Computed values

rev-vdW-DF2 gives CH3CHOH adsorbed on the (111) face of iridium after preadsorption of 1.9 C5H4CH3 groups per nm² (A = 1.61 nm²) a net Bader charge on the adsorbate of -0.14 e, a work function change on adsorption of -0.18 eV and a highest harmonic wavenumber of the adsorbate of 3400 cm-1. rev-vdW-DF2 predicts that atomic C adsorbed on Ni/Si-terminated NiSi(111) precovered with 8.6 CO per nm² (A = 1.16 nm²) (remark: the surface itself rearranges) has a net Bader charge on the adsorbate of -2.23 e, a work function change on adsorption of 0.19 eV and a highest harmonic wavenumber of the adsorbate of 746 cm-1. r²SCAN+rVV10 predicts that Hf(NMe2)4 adsorbed on β-Si3N4(10-10) with 4.5 NH2 and 4.5 NH per nm² (adsorbed without dissociation, 0.76/nm²) has a net Bader charge on the adsorbate of -0.10 e and a vacuum level shift on adsorption of 1.01 eV. rev-vdW-DF2 gives the CHCHCCH(O)CH2CH2CCH/Rh(100) adsorption system a net Bader charge on the adsorbate of -1.08 e, a work function change on adsorption (one adsorbate per 1.16 nm²) of -0.91 eV and a highest harmonic wavenumber of the adsorbate of 2978 cm-1. rev-vdW-DF2 predicts that Ru(acac) adsorbed on Al-terminated RuAl(100) precovered with 7.4 Al per nm² (1.61 nm² cell, acac: acetylacetonate) (remark: the surface itself rearranges) has a net Bader charge on the adsorbate of -4.82 e, a work function change on adsorption of -0.22 eV and a highest harmonic wavenumber of the adsorbate of 3053 cm-1. rev-vdW-DF2 gives CH3CCC(CH3)O adsorbed on Al/Rh-terminated RhAl(110) precovered with 5.9 O per nm² (1.01 nm² cell) (remark: the surface itself rearranges) a net Bader charge on the adsorbate of -1.36 e, a work function change on adsorption of -0.80 eV and a highest harmonic wavenumber of the adsorbate of 3043 cm-1. rev-vdW-DF2 predicts that NH2NH on Ru(10-15) precovered with 1.8 ethylbenzene molecules per nm² (1.69 nm² cell, PhEt: ethylbenzene) has a net Bader charge on the adsorbate of -0.35 e, a work function change on adsorption of -0.28 eV and a highest harmonic wavenumber of the adsorbate of 3346 cm-1. rev-vdW-DF2 predicts that Cu(Me-amd) adsorbed on Al-terminated θ-CuAl2(001) precovered with 2.2 Me-amd per nm² (1.83 nm² cell, Me-amd: N,N'-dimethylacetamidinate) (remark: the surface itself rearranges; it may split as it lands; the layer has a lower arrangement that the search missed) has a net Bader charge on the adsorbate of -1.79 e, a work function change on adsorption of -0.27 eV and a highest harmonic wavenumber of the adsorbate of 3055 cm-1. r²SCAN+rVV10 gives W(NtBu)2(NMe2)2 adsorbed on bare Pd(111) (adsorbed without dissociation, 0.61/nm²) a net Bader charge on the adsorbate of 0.29 e and a work function change on adsorption of -1.66 eV. rev-vdW-DF2 predicts that CH3CH(CH3)OH on CH2CHCH2-precovered Mo(110) (2.7 CH2CHCH2/nm²) (A = 1.12 nm²) has a net Bader charge on the adsorbate of -0.06 e, a work function change on adsorption of -0.47 eV and a highest harmonic wavenumber of the adsorbate of 3380 cm-1. r²SCAN+rVV10 gives O3 adsorbed on zinc-blende ZnS(110), with one H2S for each top Zn, a third of them split into SH and H (coverage 0.82 per nm², intact) (remark: at best metastable, as a reacted form is lower in r2SCAN+rVV10) a net Bader charge on the adsorbate of -0.30 e and a vacuum level shift on adsorption of 0.14 eV. rev-vdW-DF2 predicts that Co(CO)4 adsorbed on H-precovered (8.1 nm⁻²) Si-terminated CoSi2(111) (A = 1.12 nm²) (remark: the layer has a lower arrangement that the search missed) has a net Bader charge on the adsorbate of -0.90 e, a work function change on adsorption of 0.14 eV and a highest harmonic wavenumber of the adsorbate of 2043 cm-1.